Computed values

Iridium on the tungsten site in WAlO4 in C2/m, no. 12 (1 of 6 replaced) was studied in OFR2, where its net spin moment of the cell equals 1 μB and its largest spin moment on one atom equals 0.515 μB.
Fe substituting for Mg in Mg2C3 in Pnnm (1 in 16) was studied in DD-r²SCANH, where its net spin moment of the cell equals 4 μB and its largest spin moment on one atom equals 3.538 μB.
A neutral vacancy on the aluminum sublattice (site 6 of 6) in Al6BP7 in R3m, no. 160 (simulation box of 56 atoms) was studied in r²SCAN+rVV10 (remark: doubtful: the moment doesn't fit the electron count, so bands are partly filled on this k-mesh), where its net spin moment of the cell equals 1.147 μB and its largest spin moment on one atom equals 0.185 μB.
Within hybrid DFT (HSE06), bismuth on the beryllium site in zinc blende beryllium sulfide in F-43m, no. 216 (with 12.5% bismuth) (remark: doubtful) is found to have a net spin moment of the cell of 0.333 μB and a largest spin moment on one atom of 0.049 μB.
Sb substituting for Pb in a sheet of PbFAt (1 in 8) was studied in DFT (r2SCAN), where its net spin moment of the cell equals 1 μB and its largest spin moment on one atom equals 0.356 μB.
Vanadium on the strontium site in B1 strontium oxide (1 of 16 replaced) was studied in DFT (r2SCAN), where its net spin moment of the cell equals 3 μB and its largest spin moment on one atom equals 2.486 μB.
Iron on the molybdenum site in a sheet of ZnMoF6 (1 of 4 replaced) was studied in HISS, where its net spin moment of the cell equals 10 μB and its largest spin moment on one atom equals 4.333 μB.
Within DFT-PBEsol, iron on the silicon site in Sn6SiO8 in F-43m, no. 216 (1 of 4 replaced) (remark: doubtful: the moment doesn't fit the electron count, so bands are partly filled on this k-mesh) is found to have a net spin moment of the cell of 4.188 μB and a largest spin moment on one atom of 3.587 μB.
Within r²SCAN+D4, a neutral vacancy on the zinc sublattice (site 3 of 4) in Mg4Zn4S7Se in Pm, no. 6 (simulation box of 32 atoms) is found to have a net spin moment of the cell of 2 μB and a largest spin moment on one atom of 0.356 μB.
Within r²SCAN+D3(BJ)-ATM, Sn substituting for Ga in AgZn2GaSe4 in Pm (1 in 4) is found to have a net spin moment of the cell of 0.998 μB and a largest spin moment on one atom of 0.161 μB.
Within rVV10, a neutral vacancy on the bismuth sublattice (site 4 of 4) in GeBi4S7 in Cm, no. 8 (simulation box of 36 atoms) is found to have a net spin moment of the cell of 1 μB and a largest spin moment on one atom of 0.176 μB.
Within DFT (r2SCAN), a neutral cadmium antisite on the scandium site in Sc4CdZnO8 in F-43m, no. 216 (simulation box of 28 atoms) is found to have a net spin moment of the cell of 1 μB and a largest spin moment on one atom of 0.176 μB.